Computed values

formula & symmetry & case & functional & remark & result \\
\hline
gas-phase reaction Sn(NMe2)3(OiPr) → Sn(NMe2)3 + OiPr & - & - & a collision-limit estimate on CCSD(T)//PBE0-D3(BJ) & not checked against measurements & log10 of an upper bound on the high-pressure rate constant in s⁻¹ at 200 °C -16.0; log10 of an upper bound on the high-pressure rate constant in s⁻¹ at 300 °C -9.7; log10 of an upper bound on the high-pressure rate constant in s⁻¹ at 400 °C -5.2 \\
the reaction SiH3Cl* → SiH2Cl* + H* on Mo/Si-terminated tetragonal MoSi2(110) & - & - & harmonic transition-state theory on optB88-vdW//rev-vdW-DF2 & the same calculation in rev-vdW-DF2 missed its lab check on barriers; it probably has a faster way to split & log10(kf/s⁻¹) at 200 °C 11.3; log10(kf/s⁻¹) at 300 °C 11.6; log10(kf/s⁻¹) at 400 °C 11.8; log10 of the reverse rate constant in s⁻¹ at 300 °C, per site at unit coverages 11.9; log₁₀ of the surface reaction probability per collision from the gas phase at 300 °C 0.0 \\
4H-SiC & P63mc & Ni on Si's site, on the 2b site with 4 C neighbours at a mean 1.89 Å & DD-RSH-CAM & this method missed its lab check & highest stable charge state 1 e; lowest stable charge state -2 e \\
L12 Al3Zr & Pm-3m & - & RPBE + Boltzmann transport with electron-phonon scattering & the same calculation in r2SCAN missed its lab check & electron-phonon resistivity ρe-ph at T = 295 K 10.3 μΩ cm; electron mean free path λ at 295 K, from the ρλ product and the phonon-limited resistivity 9.40 nm \\
Si–N bond cleavage in Si(CH3)(NH2)2-NHSiH3 (a cluster model of SiCN) by HF together with H3O⁺ in aqueous solution & - & reactants plus 3 explicit H2O, preformed etchant complex conc. 1 M, associative mechanism & r2SCAN-D4/SMD//B3LYP-D4 & this method missed its lab check; in ωB97M-V/SMD it lies below a neighboring minimum, so is no barrier from that side & G(TS2, 2 H transfers) − G(separated reactants) at 25 °C -65.8 kJ mol⁻¹; free energy of the H-transfer transition state TS3 relative to the isolated reactants at 25 °C -61.4 kJ mol⁻¹ \\
amorphous indium gallium zinc oxide with an atomic ratio of In:Ga:Zn = 5:1:6 & - & O atom (bonded to 1 Ga and 3 Zn; 2.72 Å from the defect) at an O vacancy holding two H (charge 0; as two H on metals; the missing O was bonded to 2 In and 1 Ga; nearest metals Ga at 1.8 Å, In at 2.1 Å, Zn at 3.0 Å, In at 3.2 Å and Zn at 3.4 Å) & r2SCAN & not checked against measurements; a learned potential made the glass; includes a lasting rearrangement of the glass; with the core hole its sign may differ & initial-state oxygen 1s core-electron binding energy minus its mean value in the film without defects 0.32 eV; initial-state O 1s core-level binding energy shift relative to the same atom in the defect-free structure 0.04 eV \\
amorphous Al2O3 with 7.2 OH/nm² & - & inhibitor layer of (tert-butyl)(dimethylamino)dimethylsilane (bound by SiMe2(tBu)(NMe2) + H* → SiC6H15* + C2H7N), 1.11 nm² periodic slab model & HSE06-D3(BJ)//r2SCAN+rVV10 & r2SCAN+rVV10 missed its lab check on layers' densities and losses; one patch of a glass that a learned potential made; the slab has a lower form; this layer may not form & reaction energy per molecule for raising the grafting density from 0 to 0.9 nm⁻² -1.39 eV; reaction energy per molecule for raising the grafting density from 0.9 to 1.8 nm⁻² -1.29 eV; reaction energy per molecule for raising the grafting density from 1.8 to 2.7 nm⁻² -0.11 eV \\
amorphous SiO2 with 4.1 OH/nm² & - & reaction Ru(tmm)(CO)3 → Ru(tmm)(CO)2* + CO (Ru(tmm)(CO)3 = tricarbonyl(trimethylenemethane)ruthenium) at a full inhibitor layer of trimethoxy(phenyl)silane (bound by SiPh(OMe)3 + H* → SiC8H11O2* + CH4O; 2.1 per nm²), less one molecule per cell,, 1.45 nm² supercell, gas pressure 10 Pa & transition-state theory on optB88-vdW//r2SCAN+rVV10 & not checked against measurements; an unconfirmed saddle; one patch of a glass that a learned potential made; the reference layer relaxed to a lower form; the slab has a lower form; with estimated vibrations & log k (base 10, k in s⁻¹) for the surface reaction from the adsorbed state at 250 °C -4.0 \\
gaseous Pt(CO)2(NCMe) & - & name: (acetonitrile)dicarbonylplatinum & binary-encounter-Bethe (BEB) theory on Hartree-Fock orbitals with an ωB97M-V threshold & not checked against measurements; Hartree-Fock's electronic state may differ from DFT's & maximum total electron-impact ionization cross section 18.0 Å²; energy of the electron-impact ionisation cross-section maximum 82 eV \\
NiSi (nickel monosilicide) & Pnma & MnP structure with b < a < c, under uniaxial tensile stress in the [011] direction & r2SCAN & the structure may change to another form before the highest stress; not well converged with the k-mesh, so an early peak may not be real & true tensile stress at 8.8% strain 9.74 GPa; true tensile stress at 9.4% strain 9.67 GPa; true tensile stress at 10% strain 9.74 GPa; true tensile stress at 11.2% strain 10.1 GPa; true tensile stress at 11.9% strain 10.4 GPa; true tensile stress at 12.5% strain 11.0 GPa \\
1T-hafnium(IV) sulfide & P-3m1 & W interstitial defect (W_i), μi = μi(pure element) for every species & HSE06 & a lower state may be missing; a hybrid suits this metal reservoir poorly; not checked against measurements & midgap formation energy 0.77 eV; stable charge state q at midgap EF 2 e; formation energy at the VBM for charge state +3 -1.95 eV; formation energy at the VBM for charge state +2 -1.06 eV; formation energy at the VBM for charge state +1 0.62 eV \\
an interstitial O2 molecule in amorphous In-Zn oxide (In:Zn = 2:1) & - & at a site beside a void where it rests at charge 0 as a triplet O2 molecule, with O bonded to no metal, and O bonded to Zn at 2.27 Å, Zn at 2.45 Å, Fermi level at the conduction band minimum, against O2 gas & HISS & a learned potential made the glass; not checked against measurements, and a related check on crystals missed; without dispersion; one site in one model & energy required to form the defect in charge state 0 1.14 eV; energy required to form the defect in charge state -1 0.40 eV; energy required to form the defect in charge state -2 -0.38 eV \\
Ga2O3 (amorphous) & - & O atom (bonded to 3 Ga; 2.43 Å from the defect) at interstitial H (charge -1; as H on metal; nearest metals Ga at 1.5 Å, Ga at 1.9 Å, Ga at 2.9 Å, Ga at 3.2 Å and Ga at 3.3 Å) & r2SCAN & such values missed their lab check; a learned potential made the glass; usually not the lowest form at this charge & ¹⁷O quadrupolar coupling constant C_Q 3.85 MHz; electric field gradient asymmetry parameter 0.85 \\
2L WSe2 (R-type, AbA BcB → AbA CaC sliding) & - & 2 GPa out-of-plane compression, bottom-to-top site notation, anions capitalized & optB86b-vdW & not checked against measurements & lattice parameter fixed to that of the isolated monolayer 3.297 angstrom; change in the potential step ΔV = V(vacuum above) − V(vacuum below) 153.1 mV; switchable 2D polarization (half the absolute change in out-of-plane dipole moment per unit area) 0.678 pC/m; 2D elastic tensor component C11 of one layer 125.7 N/m; 2D elastic tensor component C12 of one layer 22.8 N/m \\
the reaction Ni(PF3)2* → Ni(PF3)* + PF3* on Si-terminated NiSi2(111) & - & - & RPBE//rev-vdW-DF2 & - & barrier height from the adsorbed reactant to the transition state 1.06 eV \\
gaseous Ru(Me-amd)(CO)⁺ & - & triplet, cation of: carbonyl(N,N'-dimethylacetamidinato)ruthenium & ωB97X-D3(BJ) & - & ZPE correction 3.829 eV \\
amorphous indium gallium zinc oxide with an atomic ratio of In:Ga:Zn = 2:1:3 & - & O atom (bonded to 1 In and 2 Zn; 3.02 Å from the defect) at interstitial H (charge -1; as H on metal; nearest metals Zn at 1.7 Å, In at 2.0 Å, Zn at 3.0 Å, In at 3.0 Å and Zn at 3.5 Å) & r2SCAN & not checked against measurements; a learned potential made the glass; usually not the lowest form at this charge; without the cell's charged background, about 0.2 eV higher per unit of positive charge; with the core hole its sign may differ & initial-state oxygen 1s core-electron binding energy minus its mean value in the film without defects -0.91 eV; initial-state O 1s core-level binding energy shift relative to the same atom in the defect-free structure -0.07 eV \\
reaction Ru(Me-amd)(CO)2* → Ru(CO)2* + Me-amd* on Ru(10-11) & - & Me-amd: N,N'-dimethylacetamidinate & rev-vdW-DF2 & - & Ru-N bond length in the transition state (breaking bond) 2.69 angstrom; absolute value of the transition-state imaginary frequency, frozen slab 219 cm-1; Bader charge on the adsorbate in the transition state (net) -1.10 e; ZPE correction to the forward barrier -0.03 eV \\
Ir(cod)Cp adsorbed on Ir(111) & - & cod: 1,5-cyclooctadiene & rev-vdW-DF2 & - & ZPE change on adsorption -0.1 eV; net Bader charge of the adsorbate 0.36 e; adsorption-induced work function change at a coverage of one adsorbate per 1.61 nm² -1.57 eV; largest harmonic frequency of the adsorbed species 3150 cm-1 \\
Cu in place of one Ta atom 0.6 Å below the N-terminated ε-TaN(10-11) surface & - & - & rev-vdW-DF2 & - & perpendicular height of copper measured from the outermost atoms of the clean surface -0.69 angstrom; Δr(Cu) relative to the lattice site 0.49 angstrom; Cu–N NN distance 1.94 angstrom; AIM atomic charge q_Cu 0.39 e; largest atomic displacement in the host lattice 0.20 angstrom \\
clean Co(0001) & - & surface Co atom (bonded to 9 Co, and to 3 C of the adsorbate; 0.3 Å above the adsorbate-free surface's top heavy atom) beside intact adsorbed hexafluorobutadiene, coverage 1.19 × 10¹⁴ cm⁻² & r2SCAN ΔSCF on r2SCAN+rVV10 geometries & its lab check passed, but had no case like this; its calibration, in a metal, may not carry over; about the mean of a spin-split line & Co 2p3/2 XPS peak position on a Fermi-referenced binding-energy scale calibrated with one measured line 778.52 eV \\
surface reaction CH2C* → CHC* + H* on the Al-terminated γ-TiAl(110) surface & - & - & rev-vdW-DF2 & this method missed its lab check & barrier height from the adsorbed reactant to the transition state 0.55 eV \\
4-cation-layer rutile (P42/mnm) SnO2(100) slab in vacuum & - & unpassivated & HSE06 on r2SCAN+rVV10 geometries & not checked against measurements; the k-mesh can miss a band edge & Eea relative to the bulk conduction-band edge (mean of both sides) 6.34 eV \\
free-standing monolayer h-BN with a four-atom hole (one N and its three neighbours) whose 6 rim atoms each carry one H, plus one adsorbed Co atom & - & as-landed position, N_sheet = 74 with PBC & r2SCAN+rVV10 & - & HOMO energy relative to the vacuum level on the atom's side -4.06 eV; lowest unoccupied level relative to vacuum on the atom side -2.23 eV \\